| Crystal | Symmetry | System | Method | Remark | Result |
|---|---|---|---|---|---|
| HfZrO4 | P-1 | Mn on Zr's site, an ordered alloy | DFT-r2SCAN | this charge state isn't settled | distance between Mn and its nearest neighbor O in the +3 charge state 1.70 angstrom; Mn displacement from the ideal lattice site, charge state +3 0.61 angstrom |
| hexagonal GeO$_{2}$ | - | manganese at an interstitial site | DFT-r2SCAN | this charge state isn't settled | distance between Mn and its nearest neighbor O in the +4 charge state 1.74 angstrom; distance between Mn and its nearest neighbor O in the +2 charge state 2.06 angstrom; distance between Mn and its nearest neighbor O in the 0 charge state 2.02 angstrom |